{"compound": "Ba2CaTe3", "space_group": "P-3m1", "method": "vdW-DF-cx", "remark": "without LO-TO splitting", "highest phonon wavenumber at q = 0 (without LO–TO splitting) [cm-1]": 187}
{"compound": "InAl4P4Sb", "space_group": "R3m", "system": "under biaxial strain of +3% in the (0001) plane, other dimensions fixed", "method": "GGA-PBEsol", "orientationally averaged effective hole mass (harmonic average) [m₀]": 0.262, "energy relative to the unstrained structure [meV atom⁻¹]": 21.36, "mean biaxial stress (tension positive) [GPa]": 4.670}
{"compound": "Al2GaPAs2", "space_group": "Imm2", "system": "+4.5% shear strain between [100] and [001]", "method": "r²SCAN+D4", "orientationally averaged effective hole mass (harmonic average) [m₀]": 0.270, "energy relative to the unstrained structure [meV atom⁻¹]": 8.610, "tangential stress [GPa]": 2.820}
{"compound": "FePd2Pt5", "space_group": "I4/mmm", "system": "external pressure of 1.5 GPa", "method": "BEEF-vdW", "optical reflectance for 589 nm light [%]": 73.68, "refractive index at 589 nm": 2.249, "589 nm extinction coefficient": 4.861, "refractive index at 193 nm": 1.282, "193 nm extinction coefficient": 1.495}